Calculated properties

ScCl₃* on ScSi(010) (Sc/Si termination, cell with c < a < b) by optB88-vdW//rev-vdW-DF2 (remark: the same calculation in rev-vdW-DF2 missed its lab check) => adsorption energy (negative if bound) -4.13 eV, formation energy (against Sc(s), HCl(g) and H2(g)) -8.65 eV
polar orthorhombic (Pca21) HfO2 with Y on 12.5% of the cation sites and compensating vacancies on 3.12% of the O sites, with the dopants clustered on neighbouring sites, stress-free, Hf28Y4O62 cell, lowest unconstrained path found for polarization reversal in 32 formula units by r2SCAN+rVV10 (remark: not checked against measurements) => switching barrier 25.5 meV per formula unit
the reaction SiHCl3* → SiHCl2* + Cl* on Si-terminated C54-TiSi2(111) precovered with 3.7 N(CH3)2 per nm², 1.36 nm² cell by harmonic transition-state theory on optB88-vdW//rev-vdW-DF2 (remark: the same calculation in rev-vdW-DF2 missed its lab check on clean surfaces' barriers; the barrier may be too high, as the path starts above the reactants' lowest state; the surface itself rearranges; only an estimate, as no saddle converged) => log10 of the forward rate constant in s⁻¹ (200 °C) -0.7, log10 of the forward rate constant in s⁻¹ (300 °C) 1.4, log10 of the forward rate constant in s⁻¹ (400 °C) 2.8, log10 of the reaction probability per collision from the gas (300 °C, if the layer doesn't block it) -10.3
a-Ga-Zn-O (cation ratio Ga:Zn = 1:1), O atom (bonded to 2 Ga and 1 Zn at 1.80 to 2.05 Å), quenched, defect-free, sample ID 6 by r²SCAN (remark: such values missed their lab check; a learned potential made the glass) => quadrupole coupling C_Q of ¹⁷O 4.96 MHz, field-gradient asymmetry η 0.67
IGZO (P2/m, no. 10), oxygen-site vacancy, Ga and Zn ordered in rows, charge +1, spin 1/2, on the O site with 3 In and 1 Zn at a mean 2.12 Å, about Cs symmetry, nucleus: Zn with 4 O at 1.92 to 2.15 Å, 3.78 Å from the atom with the most spin by HSE06 (remark: this charge is never the stable one; the isotropic part lacks core polarization) => isotropic ⁶⁷Zn hyperfine coupling a 12.6 MHz, axial ⁶⁷Zn hyperfine coupling b (A∥ = a + 2b) 2.19 MHz
alpha-tin monoxide, hydrogen interstitial defect, charge +1, C1 but nearly Cs symmetry, local vibrational mode: the 3rd highest of 3, a bend or wag of H across its bond to O by RPBE at r2SCAN's lattice (remark: the structure may be metastable in r2SCAN) => harmonic wavenumber 763 cm-1
O_i near the interfaces of the HfO₂/SiO₂/Si(001) stack, 2.7 Å into the amorphous SiO2 from interface 2, the first interface of SiO2 with HfO2, bonded to 2 Si at charge -1, bonded to 2 Si at charge -2 by HSE06 (remark: one site in one model; its rebonding leaves an atom further out short of a bond) => net spin moment (charge state -1) 1 μB, length of the O atom's shortest bond, to Si (charge state -1) 1.606 Å, intrinsic atomic orbital (IAO) charge of the O atom (charge state -1) -0.93 e, largest Hirshfeld spin of one atom, on Si (charge state -1) 0.50 μB
copper (Fm3̄m, no. 225), Mg solute atom at the (111) surface, with respect to substitutional Mg on a mid-terrace top-layer Cu site, unreconstructed stepped (332) surface with 11.7 Å wide terraces separated by close-packed, {111}-microfaceted B steps, one Mg every 7.6 Å along the step direction by r2SCAN+rVV10 on rescaled PBEsol geometries (remark: not checked against measurements) => site energy (in place of a step-edge Cu atom) -0.24 eV, site energy (in place of a top-layer Cu atom at the step's foot) 0.51 eV, site energy (attached to the step as an adatom, with the extra Cu atom at the bulk's energy) -0.09 eV, site energy (as an adatom on the terrace, with the extra Cu atom at the bulk's energy) 0.38 eV
4H-silicon carbide, silicon-site molybdenum, 4H polytype, charge -1, spin 3/2, on the quasi-cubic site of Si, about Cs symmetry, nucleus: Si with 4 C at 1.83 to 1.89 Å, 3.12 Å from the atom with the most spin, mean of 2 alike by HSE06 => net spin on the atom (in its Voronoi cell) 0.036 electrons, net s spin on the atom (in its PAW sphere) 0.004 electrons, net p spin on the atom (in its PAW sphere) 0.008 electrons, net d spin on the atom (in its PAW sphere) 0.006 electrons
amorphous In-Ga-Zn oxide (In:Ga:Zn = 1:3:6), O atom (bonded to 2 In and 2 Zn; 2.61 Å from the defect) at interstitial H (charge -1; as H on metal; nearest metals Zn at 1.6 Å, Zn at 1.8 Å, Ga at 2.5 Å, Zn at 3.1 Å and In at 3.2 Å) by HSE06 on r2SCAN geometries (remark: such values missed their lab check; a learned potential made the glass; usually not the lowest form at this charge; the sign means little, as η is near 1) => quadrupole coupling C_Q of ¹⁷O 2.61 MHz
bare AlN(10-10), ordered monolayer of the thiol C11H24OS (R-SH → RS* + H*, R = 11-hydroxyundecyl, H* on a surface anion), 2.59 molecules per nm², 2 per cell by rev-vdW-DF2 (remark: this kind of calculation missed its lab check; such tilts were far too large) => mean tilt of the tails from the surface normal 62.5 degrees
a-In-Ga-O (cation ratio In:Ga = 2:1), O atom (neighbours Ga at 1.99 Å (which has 5 O), In at 2.15 Å (5 O), In at 2.19 Å (4 O), In at 2.19 Å (3 O); 2.84 Å from the defect) at an O vacancy holding one H (charge -1; as H on metal; the missing O was bonded to 4 In; nearest metals In at 2.0 Å, In at 2.2 Å, In at 2.4 Å, In at 2.6 Å and Ga at 3.4 Å) by r²SCAN (remark: such values missed their lab check; a learned potential made the glass; it may ionize in a larger cell; metals trap two of the electrons, and in HSE06 such forms are almost never as stable as charge +1; includes a lasting rearrangement of the glass) => quadrupole coupling C_Q of ¹⁷O -2.47 MHz, field-gradient asymmetry η 0.82
solid Ga(C4H10NO)(tBu)2 (C4H10NO has SMILES CNCCC[O-]), molecular crystal, space group Pbcn, 8 formula units per primitive cell by rev-vdW-DF2 (remark: this method missed its lab check on differences between like compounds; this functional's sublimation energies depend on the pseudopotentials) => static sublimation energy (no vibrations) 120.0 kJ/mol, sublimation enthalpy at 298 K (estimated as the static energy minus 2RT) 115.1 kJ/mol, energy to separate the crystal into unrelaxed molecules 132.1 kJ/mol, energy change of a free molecule on relaxing from its shape in the crystal -12.1 kJ/mol
a single Ru adatom on Ru(0001) with a quarter monolayer of S by transition-state theory on PBEsol (remark: not checked against measurements; functionals disagree on its spin; the added element's arrangement is assumed; the prefactor is assumed, and may be tenfold off) => rate per path of hopping in the easiest direction (25 °C) 4.9 s⁻¹, rate per path of hopping in the easiest direction (100 °C) 1700 s⁻¹, rate per path of hopping in the easiest direction (250 °C) 1.4e+06 s⁻¹, rate per path of hopping in the easiest direction (400 °C) 6.1e+07 s⁻¹
zinc-blende gallium phosphide (F4̄3m, no. 216), gallium-site rhenium, spin-polarized, total moment 0 μB at charge state 0 and 1 μB at charge state -1 by HSE06 (remark: such values missed their lab check) => emission width at 0 K (electron capture at charge 0) 0.13 eV, emission width at 0 K (hole capture at charge -1) 0.14 eV
clean GaN(10-10), reaction Ga(CH3)3(g) → Ga(CH3)2* + CH3* (dissociative adsorption; Ga(CH3)2 goes to the N atom and CH3 to the Ga atom) at two top atoms that face each other across a trough (bare Ga and bare N), 1.32 nm² cell by rev-vdW-DF2//r2SCAN+rVV10 (remark: r2SCAN+rVV10 missed its lab check on barriers) => activation barrier (from the adsorbed state) 0.02 eV, transition-state energy (relative to the separated reactants) -1.33 eV, reverse barrier 0.39 eV
fluorite calcium fluoride, oxygen-fluorine pair (O_F–Fᵢ), most stable geometry for each charge state by DD-r2SCAN (remark: the spin is unsure; not checked against measurements) => relaxation volume (charge 0) 8.3 Å³, slope of the formation energy with tensile biaxial strain in the (001) plane (charge 0) -70 meV/%, slope of the formation energy with tensile strain under uniaxial stress along [110] (charge 0, minimum over orientations) -35 meV/%, slope of the formation energy with tensile strain under uniaxial stress along [110] (charge 0, maximum over orientations) -4 meV/%
reaction TiO(CH3CH(CH3)O)2* → Ti(CH3CH(CH3)O)2* + O* on N/Ti-terminated TiN(100) by harmonic transition-state theory on r2SCAN+rVV10//rev-vdW-DF2 (remark: the same calculation in rev-vdW-DF2 missed its lab check on barriers) => log10 of the forward rate constant in s⁻¹ (200 °C) -15.7, log10 of the forward rate constant in s⁻¹ (300 °C) -10.6, log10 of the forward rate constant in s⁻¹ (400 °C) -7.0, log10 of the backward rate constant in s⁻¹ (300 °C, per site at unit coverages) 4.7
bare W(110) surface, surface W atom (bonded to 10 W, and to C of the adsorbate; level with the adsorbate-free surface's top heavy atom) beside the adsorbed product of the step Et* → CH2=CH2* + H* (earlier: Et is adsorbed alone), surface coverage 0.88 nm⁻² by r2SCAN ΔSCF on r2SCAN+rVV10 geometries (remark: its lab check passed, but had no case like this; the product may have lower forms) => core-level W 4f7/2 binding energy (from the Fermi level, calibrated to one measured line) 31.27 eV, core-level W 4f7/2 binding-energy shift (relative to the substrate's own line) -0.12 eV, initial-state part of the W 4f7/2 shift (relative to the substrate's own line) 0.04 eV, final-state (screening) part of the W 4f7/2 shift (relative to the substrate's own line) -0.16 eV
gaseous Fe(CO)3(py)⁺, cation of: tricarbonyl(pyridine)iron by ωB97M-V//ωB97X-D3(BJ) (remark: a ground state's spin is unsure) => ground-state spin multiplicity 4
bare monoclinic HfO₂(001) substrate, ordered monolayer of the thiol C11H25NS (R-SH → RS* + H*, R = 11-aminoundecyl, H* on a surface anion), 2.53 molecules/nm², 2 per cell by r2SCAN+rVV10 on rev-vdW-DF2 geometries (remark: this kind of calculation missed its lab check; such changes were mostly too negative; the surface may rebuild to a lower form) => change in work function on coating (the step in the vacuum level, with no band bending) -0.71 eV
the aqueous cleavage of the Si-N bond of Si(OPO(OH)2)(OH)2-NHSiH3 (a cluster model of nitride in phosphoric acid) by two HF, 3 further explicit waters, etchant at 1 mol/L, its parts already together, associative path by r2SCAN-D4/SMD//B3LYP-D4 (remark: this method missed its lab check) => Gibbs energy of the product complex relative to the separated reactants (25 °C) -99.3 kJ/mol
conversion of adsorbed Cp to adsorbed CHCHCHCHCH on Ir(100) by harmonic transition-state theory on r2SCAN+rVV10//rev-vdW-DF2 (remark: the same calculation in rev-vdW-DF2 missed its lab check on barriers) => log10 of the forward rate constant in s⁻¹ (200 °C) 3.4, log10 of the forward rate constant in s⁻¹ (300 °C) 5.0, log10 of the forward rate constant in s⁻¹ (400 °C) 6.2, log10 of the backward rate constant in s⁻¹ (300 °C) 7.4
Rh(PF₃)(ads) → Rh(ads) + PF₃(ads) on Rh(100) by harmonic transition-state theory on r2SCAN+rVV10//rev-vdW-DF2 (remark: the same calculation in rev-vdW-DF2 missed its lab check on barriers; the saddle is mainly another motion than the bond's breaking) => log10 of the backward rate constant in s⁻¹ (300 °C, per site at unit coverages) 11.4
scission of Mo(CO)₆* into Mo(CO)₅* and CO* on Si-terminated MoSi₂ (112) in its tetragonal form, precovered with 19.4 Mo atoms per nm², A = 1.65 nm² by r2SCAN+rVV10//rev-vdW-DF2 (remark: the same calculation in rev-vdW-DF2 missed its lab check on clean surfaces' barriers; an adsorbed state may be short-lived; only an estimate, as no saddle converged; the top lies below the separated reactants or products) => activation barrier from the adsorbed reactant -0.17 eV
reaction AlI* → Al* + I* on Al-terminated D023-ZrAl3(110) by RPBE//rev-vdW-DF2 => activation barrier from the adsorbed reactant 0.25 eV, energy of the transition state relative to the gas-phase reactant -1.44 eV
AlH(CH3)2 adsorbed on Al/Ni-terminated NiAl(110) precovered with 2.4 dmap per nm², 1.64 nm² cell, dmap: 1-dimethylamino-2-propoxide by rev-vdW-DF2 (remark: the layer rearranges into a higher form than its reference, and a lower one may exist; an adsorbed state may be short-lived; the layer has a lower arrangement that the search missed) => shortest bond from adsorbate Al to surface Ni 2.77 Å, shortest bond from adsorbate Al to surface Al 3.13 Å, shortest bond from adsorbate H to surface Ni 1.55 Å, longest Al-C bond length within the adsorbate 2.02 Å, Al-H bond length within the adsorbate 1.80 Å
low-cristobalite SiO₂(101) (single-silanol coverage: 4.9 nm⁻²), band of the bend of OH bonded to Hf and Si (one mode per cell) at the reacting site after the step O-HfI3* + H → O-HfI2* + HI (earlier: HfI4 binds at O-H and loses I as HI), simulation cell of 1.6 nm² by r2SCAN+rVV10 (remark: not checked against measurements; the product may have lower forms) => infrared intensity (per cell, field normal to the surface) 110 km/mol
4H-SiC (space group P6₃mc) in which V replaces 2.78% of the C atoms (1.3×10²¹ cm⁻³), periodic array of neutral dopants, site beside 4 Si (hexagonal), at the undoped r2SCAN lattice, third-lowest competing form, site symmetry 3m by r²SCAN (remark: not checked against measurements) => energy relative to the preferred form with site symmetry m 1.55 eV, mean nearest-neighbor distance of V 2.286 Å, shortest nearest-neighbor distance of V 2.180 Å, longest nearest-neighbor distance of V 2.321 Å, displacement of V from the lattice site 0.75 Å, magnetic moment per dopant 1 μB
α-alumina, magnesium-copper pair (Mg_Al–Cuᵢ), charge -1, spin 1/2, about C3 symmetry, nucleus: Mg with 6 O at 1.91 to 2.20 Å, part of the defect, 2.48 Å from the atom with the most spin by r2SCAN on HSE06 geometries (remark: this charge is never the stable one) => quadrupole coupling eQVzz/h of ²⁵Mg 13.2 MHz, net spin on the atom (in its Voronoi cell) 0.001 electrons
pristine Mo(110), band of the antisymmetric Si-F stretch of F bonded to Mo and Si (one mode per cell) at the reacting site before the step F* + SiF3* → SiF4 (earlier: SiF4 dissociates at its bond to F), simulation cell of 1.1 nm² by rev-vdW-DF2 (remark: such values missed their lab check in r2SCAN+rVV10) => harmonic wavenumber 669 cm-1
Si(100)-(2×1), with one H on each dimer atom, band of the bend of SiH bonded to three Si (8 modes per cell) at the reacting site before the step Si-H* + Hf(OMe)4 → Si-Hf(OMe)3* + MeOH, 1.2 nm² cell by PBEsol => harmonic wavenumber (intensity-weighted mean) 584 cm-1